DFT results

Hf2CSb (space group P63/mmc) by r2SCAN meta-GGA → a 3.420 Å, lattice parameter c 13.70 Å, density 11.74 g/cm³, mean NN distance 2.475 Å
Sn3Si2 (space group Imm2), -0.5% uniaxial strain along [010] by r2SCAN meta-GGA → DOS within ~0.2 eV of EF 0.039 states/eV per atom, ΔE vs. the undeformed cell 0.225 meV per atom, axial stress under uniaxial loading (tensile positive) -0.486 GPa
hexagonal AgPdC2 (space group P63/mmc) by HSE06 hybrid DFT → lowest zone-centre optic mode frequency (negative when imaginary) 33.08 cm-1
tetragonal SnCdS2 (space group P4/mmm) by HSE06 hybrid DFT → volume 22.3 Å^3/atom
rhombohedral InGaZnO4 (IGZO) (space group R3m), -1.5% uniaxial deformation along [1-100] by DFT-LDA → volume 11.4 Å^3/atom
monoclinic Zn4STe3 (space group Cm) by HSE06 hybrid DFT → formation energy per atom -0.67 eV/atom
monoclinic Nb2Ca3O8 (space group C2/m) by r2SCAN+D3(BJ)-ATM → theoretical minimum direct band gap 4.922 eV
VS2 (space group R-3m), -1.6% biaxial strain in the (0001) plane by DFT-LDA → volume 15.7 Å^3/atom
half-Heusler CoVSb, at p = 2.5 GPa by r2SCAN meta-GGA (remark: doubtful) → lowest zone-centre optic mode frequency (negative when imaginary) 205.4 cm-1
MnSi2 (space group I4/mcm) by DFT-LDA (remark: doubtful: it includes the strain energy of another functional's geometry) → formation energy per atom -0.33 eV/atom
orthorhombic Al5NAs4 (space group Imm2) by DFT-LDA → DOS within ~0.2 eV of EF 0.016 states/eV per atom
LaNi4Si (space group Cmmm) by LAK (remark: doubtful: it includes the strain energy of another functional's geometry) → formation energy per atom -0.40 eV/atom
monoclinic Cd3PbSe2S2 (space group C2), under +3% shear between [001] and [010] by HSE06 hybrid DFT → theoretical band gap Eg 2.16 eV
rhombohedral Co3BeTa2 (space group R-3m) by r2SCAN meta-GGA (remark: without LO-TO splitting) → maximum zone-center phonon frequency (no LO-TO splitting) 563 cm-1
trigonal Ge6STe5 (space group P-3m1) by MACE-MPA-0 (machine-learned potential) (remark: without LO-TO splitting) → maximum zone-center phonon frequency (no LO-TO splitting) 191 cm-1
orthorhombic TiSi3C4 (space group Amm2) by DFT (PBEsol) → incompressibility 203 GPa